Computed values

## HCN(a) → CH(a) + N(a) on the Ru(101̄5) facet
rev-vdW-DF2 results
remark: this method missed its lab check
activation barrier from the adsorbed reactant: 0.88 eV
energy of the transition state relative to the gas-phase reactant: -1.81 eV

## the gas-phase dissociative ionization e⁻ + RuHF3 → RuF3 + H⁺ + 2 e⁻
PBE0-D3(BJ)//ωB97X-D3(BJ) results
remark: not checked against measurements; a ground state's spin is unsure
thermochemical threshold energy at 0 K: 15.78 eV

## a-Si₃N₄ with 4.3 NH₂/nm² and 4.3 NH/nm², reaction N-H* + IMe → N* and (IMe·H)* (IMe = 1,3-dimethylimidazol-2-ylidene), lateral cell area 1.16 nm², under 10 Pa of gas
transition-state theory on optB88-vdW//r2SCAN+rVV10 results
remark: r2SCAN+rVV10 missed its lab check on sticking probabilities; its edge-sharing tetrahedra may be unusually reactive; one patch of a glass that a learned potential made; the slab has a lower form
Arrhenius activation energy of the reaction from the adsorbed state (250 °C): 0.38 eV
log10 of the rate constant of the reaction from the adsorbed state in s⁻¹ (250 °C): 7.7
log10 of the reverse rate constant in s⁻¹ (250 °C): 12.8
log10 of the forward rate per site in s⁻¹, ignoring the reverse reaction (250 °C): 4.3

## gas-phase reaction TaCl4(OSiMe3) → TaCl4 + OSiMe3
a collision-limit estimate on ωB97M(2)//PBE0-D3(BJ) results
remark: not checked against measurements
log10 of an upper bound on the high-pressure rate constant in s⁻¹ (200 °C): -33.0
log10 of an upper bound on the high-pressure rate constant in s⁻¹ (300 °C): -23.8
log10 of an upper bound on the high-pressure rate constant in s⁻¹ (400 °C): -17.3

## gaseous TaCl2(OMe), name: dichloro(methoxo)tantalum
ωB97M-V without VV10//ωB97X-D3(BJ) results
remark: not checked against measurements; spin-contaminated
mean static electronic polarizability: 14.2 Å³

## beta-Ga₂O₃ (C2/m) containing 3.2×10²¹ silicon atoms per cubic centimeter in place of 8.33% of its gallium atoms, r2SCAN cell dimensions of the dopant-free crystal, periodic neutral dopants on 4-coordinate sites with O ligands, spin-orbit effects excluded
TASK on r2SCAN geometries results
remark: the same calculation in HSE06 missed its lab check
theoretical change in the band gap on doping (between the host-like band edges): -0.082 eV

## Si–Si scission by aqueous HF/CH3COOH in SiH₂(SiH₃)-SiH₃ (Si cluster model), extra explicit H2O: 3, etchant: 1 mol/L, preassociated, mechanism: associative
r2SCAN-D4/SMD//B3LYP-D4 results
remark: this method missed its lab check
Gibbs energy barrier at 25 °C (largest rise from the reactants or any minimum reached first): 102.1 kJ/mol
log10 of the Eyring rate per bond in s⁻¹ (25 °C, 1 mol/L of preassociated etchant): -5.1

## Al3 Pd2 (P3̄m1, #164), Al_Pd center
RPBE + defect scattering theory results
remark: not checked against measurements
residual resistivity in the dilute limit (averaged over directions): 7.31 μΩ cm per at.%